DFT results

crystal, symmetry, case, method, remark, defect formation energy [eV]
Hf2TaSnS8, P3m1, "neutral S vacancy (site 7 of 8), 48-atom cell, from the pure elements", r2SCAN+D3(BJ), -, 4.57
GaZn2Sc, P4/mmm, "neutral Sc antisite on the Zn site, pure-element reservoirs, 32-atom supercell", DFT-LDA, doubtful: it includes the strain energy of another functional's geometry, -0.11
ordered InP0.875As0.125, Pmmm, "neutral Li interstitial defect, pure-element reservoirs, 32-atom supercell", r2SCAN meta-GGA, -, -0.70
Sn4AlAg3Sr2, P-4m2, "neutral Ag antisite on the Sn site (site 1 of 3), pure-element reservoirs, 30-atom supercell", HSE06 hybrid DFT, doubtful: it includes the strain energy of another functional's geometry, 0.37
BeCdHgTe3, Cm, "neutral Be vacancy, 36-atom cell, from the pure elements", r2SCAN meta-GGA, -, 1.88
Sc5PdNi4, P4/mmm, "neutral Ni vacancy (site 2 of 2), 40-atom cell, from the pure elements", DFT (PBEsol), -, 1.46
GaCsBr4, Pnma, "neutral Ga-site vacancy, pure-element reservoirs, 24-atom supercell", BEEF-vdW, doubtful: it includes the strain energy of another functional's geometry, 4.87
AlCoIrTa, P4mm, "neutral Al antisite on the Ta site, pure-element reservoirs, 32-atom supercell", HSE06 hybrid DFT, doubtful: it includes the strain energy of another functional's geometry, 0.19
Li4RuH6, R-3c, "neutral Ru vacancy, 44-atom cell, from the pure elements", rSCAN, doubtful: it includes the strain energy of another functional's geometry, 6.51
SnSiO3, R-3, "neutral O interstitial, 30-atom cell, from the pure elements", r2SCAN meta-GGA, -, -0.88
Zr3Se2Te4, P-3m1, "neutral Se-site vacancy, pure-element reservoirs, 36-atom supercell", r2SCAN+D3(BJ), -, 3.92
Zn3CdBe4Te8, P3m1, "neutral Be-site vacancy (site 2 of 4), pure-element reservoirs, 48-atom supercell", r2SCAN meta-GGA, -, 2.16
Zn3Cu3Pt2, Pmmm, "neutral Zn-site vacancy (site 2 of 3), pure-element reservoirs, 32-atom supercell", DFT (PBEsol), -, 1.18
Mg3CdSn2O6, Pm, "neutral Mg vacancy (site 1 of 3), 24-atom cell, from the pure elements", r2SCAN+D3(BJ), -, 3.69
In5N2P3, Cm, "neutral In vacancy (site 2 of 5), 30-atom cell, from the pure elements", HSE06 hybrid DFT, doubtful: it includes the strain energy of another functional's geometry, 2.97
Ag5IrSc6, Immm, "neutral Ag antisite on the Sc site (next to 7 Ag, 1 Ir and 6 Sc), pure-element reservoirs, 24-atom supercell", DFT (PBEsol), -, 0.71
AuPdCa2, P4/mmm, "neutral H interstitial defect, pure-element reservoirs, 32-atom supercell", TM, doubtful: it includes the strain energy of another functional's geometry, -0.38
Ni5Cu4, I4/mmm, "neutral Cu-on-Ni antisite (next to 6 Cu and 6 Ni), 27-atom cell, Ni-rich", MACE-MPA-0 (machine-learned potential), -, -0.13
Ca3AsClBr2, P4/mmm, "neutral As antisite on the Cl site, pure-element reservoirs, 28-atom supercell", r2SCAN meta-GGA, -, 4.76
HfScLuO5, Cmc21, "neutral O-site vacancy (site 1 of 5), pure-element reservoirs, 32-atom supercell", r2SCAN+rVV10, -, 6.98
In5S7, C2/m, "neutral In-site vacancy (site 3 of 3), in the sulfur-rich limit, using a cell of 36 atoms", PBEsol+D3(BJ), doubtful: it includes the strain energy of another functional's geometry, -0.36
AlGa2In3N6, P2, "neutral N-site vacancy (next to 2 Ga and 2 In), pure-element reservoirs, 24-atom supercell", DFT (PBEsol), doubtful: it relaxed to a cell whose proportions differ from the given one's by over 8%, 2.34
AgAu4La2Ge3, P-4m2, "neutral Au-site vacancy (site 3 of 3), pure-element reservoirs, 30-atom supercell", PET-MAD-S 1.6 (machine-learned potential), -, 0.39
SrCa2TeO6, R-3, "neutral Sr-on-Ca antisite, 40-atom cell, from the pure elements", DFT (PBEsol), -, 0.08